Computed values

[r2SCAN with semicore states] a-InGaZnO4 obtained at a quenching rate of 270 K ps⁻¹, O atom (bonded to 2 In and 2 Ga at 1.88 to 2.35 Å), pristine, quenched model 6 (remark: such values missed their lab check; a learned potential made the glass): ¹⁷O quadrupole coupling constant (C_Q) = 3.54 MHz